Calculated properties

Crystal, Symmetry, System, Method, Remark, "Local Arrhenius slope at 300 °C, as an activation energy, of the net-transport (not tracer) diffusivity of Sc in the a direction [eV]", "lg D of Sc parallel to a at 100 °C, mass-transport diffusivity rather than tracer diffusivity, D in cm² s⁻¹", "lg D of Sc parallel to a at 300 °C, mass-transport diffusivity rather than tracer diffusivity, D in cm² s⁻¹", "lg D of Sc parallel to a at 400 °C, mass-transport diffusivity rather than tracer diffusivity, D in cm² s⁻¹"
scandium monosilicide (ScSi), Cmcm, Si excess of 0.2 at.%, PBEsol + transition-state theory with r²SCAN vibrations, the same calculation in r2SCAN missed its lab check on diffusion in compounds; a lower path may exist, 2.51, -39.3, -27.5, -24.2